DFT results

| formula | symmetry | case | functional | result |
|---|---|---|---|---|
| GdZnSi | P-6m2 | (11-20) surface, 4.1 Å film | GGA-PBEsol | average DOS within approximately ±0.2 eV of the Fermi level 0.987 states/eV per atom; spin polarization P close to the Fermi level -23.06 %; highest spin magnetic moment among all atomic sites 6.855 Bohr magnetons |
| Ir | - | (111) surface plane, t_film = 11.2 Å | DFT-LDA | average DOS within approximately ±0.2 eV of the Fermi level 1.168 states/eV per atom |
| Ir1 Ru1 | P4/mmm, No. 123 | (110) surface plane, t_film = 5.7 Å | GGA-PBE | average DOS within approximately ±0.2 eV of the Fermi level 1.442 states/eV per atom |
| Al2 Co1 Ni1 | Pmm2, No. 25 | (110) surface plane, t_film = 6.5 Å | GGA-PBE | average DOS within approximately ±0.2 eV of the Fermi level 0.994 states/eV per atom |